compound, case, functional, remark, result
beta-Ga2O3, "lithium on the gallium site adjacent to calcium on the gallium site, charge -1, on the Ga site with 4 O at 1.84 to 1.87 Å and the Ga site with 6 O at 1.94 to 2.07 Å", r²SCAN, "such values missed their lab check, which had only other elements", initial-state Ga 2p core-level shift ΔEB with respect to the perfect crystal for the atom at 2.6 Å from the defect centre -0.82 eV; initial-state Ga 2p core-level shift ΔEB with respect to the perfect crystal for the atom at 4.1 Å from the defect centre -0.48 eV
zinc-blende GaAs, "bismuth on the gallium site, charge +2", r²SCAN, "such values missed their lab check, which had only other elements; one k-point can split like atoms by about 0.3 eV", "initial-state chemical shift of the Ga 2p binding energy with respect to the defect-free host, averaged over 11 atoms located 4.1 Å from the center of the defect 0.49 eV"